Simulation summary

Task: estimate the PBEsol+D3 result for Cs₄Ga₂H₈ClF (space group I4/mmm, #139).
Answer: mixing energy relative to Cs₂GaH₄F and Cs₂GaH₄Cl in the P4/mmm structure -6.854 meV/atom